DFT results

With rev-vdW-DF2, we obtain for Rh(100) with subsurface interstitial S (1.7 S atoms/nm², lowest-energy site 2.15–4.3 Å below the surface) a maximum displacement of the host atoms of 1.19 Å and a lattice distortion energy of the host of 2.92 eV.
With rev-vdW-DF2, we obtain for the transition state for sulfur diffusion into stepped iridium(211) (1.4 sulfur atoms nm⁻², on the path linking the energetically preferred shallow (≤ 2.15 Å) and deeper (2.15–4.3 Å) subsurface positions) (remark: the saddle leads to a state with a displaced host atom) a maximum displacement of the host atoms of 0.70 Å and a lattice distortion energy of the host of 3.82 eV.